Q: What does PBE0-D3(BJ)//ωB97X-D3(BJ) give for the pre-reactive complex for gas-phase ligand exchange between MoBr₄ and SiH(CH₃)₃ to form MoHBr₃ and SiBr(CH₃)₃ (in the S = 1 spin state) (remark: not checked against measurements)?
A: The enthalpy at 298 K relative to the separated reactants is -45.7 kJ/mol.

Task: estimate the r²SCAN molecular dynamics result for one impact of a neutral 25 eV Ar atom on initially bare monoclinic HfO2(-111), after adding 10.7 HF per nm² (0 K slab, normal-incidence trajectory whose line lies 1.26 Å from H 0.3 Å under the top and 1.79 Å from F 0.2 Å under the top) (remark: not checked against measurements; one trajectory, not a mean).
Answer: exit angle of the reflected Ar (from the normal) 22 degrees, scattering angle of the reflected Ar (from its incident direction) 158 degrees, exit angle of the H2O ejected from the front (from the normal) 72 degrees and exit angle of the HF ejected from the front (from the normal) 64 degrees

Task: estimate the ωB97X-D3(BJ) result for the gas-phase protolysis NbH3Cp2 + CH3OH → NbH3(CH3O)Cp + CpH.
Answer: Nb-C distance (reacting bond in the first reactant) 2.37 Å, Nb-C Mayer bond order (reacting bond in the first reactant) 2.02, Hirshfeld charge on the Nb in the first reactant 0.41 e, H-O distance (reacting bond in the second reactant) 0.96 Å and H-O Mayer bond order (reacting bond in the second reactant) 0.98

Q: What does r²SCAN+rVV10 give for the band of the twist of CH2 bonded to C and O (3 modes per cell) at the reacting site after the step O-H* + Si(OEt)4 → O-Si(OEt)3* + EtOH on amorphous InGaZnO₄ with 6.9 OH/nm² (1.2 nm² surface cell) (remark: such values missed their lab check in r2SCAN+rVV10; one small patch, and a learned potential made the glass; the product may have lower forms)?
A: The harmonic wavenumber of the band's lowest mode is 1312 cm-1 and the harmonic wavenumber of the band's highest mode is 1322 cm-1.

Q: What does GGA-PBEsol give for a single W adatom on Cu(111) with Sn in a quarter of its top layer (remark: the same calculation in r2SCAN+rVV10 missed its lab check on metal adatoms; the adatom is metastable, as it's lower once it enters or rearranges the surface; functionals disagree on its spin; the added element's arrangement is assumed)?
A: The adsorption energy from the free atom (negative if bound) is -4.376 eV.

Q: What does HSE give for a nearest-neighbor N_As–S_As pair in GaAs (charge 0, spin 1/2, about Cs symmetry, nucleus: As with 4 Ga at 2.44 to 2.55 Å, 2.55 Å from the atom with the most spin, mean of 2 alike) (remark: this charge is never the stable one; probably depends on the cell's size; the isotropic part lacks core polarization; in a test radical the isotropic part was over 25% off the all-electron value)?
A: The isotropic ⁷⁵As hyperfine coupling a is 175 MHz and the axial ⁷⁵As hyperfine coupling b (A∥ = a + 2b) is 13.9 MHz.

Q: What does optB88-vdW on rev-vdW-DF2 geometries give for an ordered monolayer of the carboxylic acid C12H22O2 (R-COOH → RCOO* + H*, R = undec-10-enyl, H* on a surface anion) on uncoated GaN(10-10) substrate (remark: this kind of calculation missed its lab check)?
A: The packing density with the lowest energy per molecule (out of 2.43, 3.04 and 4.06) is 3.04 molecules/nm².

Q: What does a mean-field microkinetic model on RPBE//rev-vdW-DF2 (worse than guessing on published processes) give for Ni(CO)₄/Al(C₂H₅)₃ thermal ALD of NiAl (Ni(CO)₄ dosed first) on Al/Ni-terminated NiAl(110) (doses: 10 Pa for 2 s then 100 Pa for 10 s, with 5 s purges) (remark: this model missed its lab check; growth from the precursor alone may be false; the model has no sink for the precursor's carbon, so any that stays limits growth; unlimited, CVD-like growth from an endless supply of gas, off the film's composition, with solid C favoured)?
A: The net Ni growth per cycle (100 °C) is 52 atoms/nm², the net Ni growth per cycle (200 °C) is 4600 atoms/nm² and the net Ni growth per cycle (300 °C) is 5400 atoms/nm².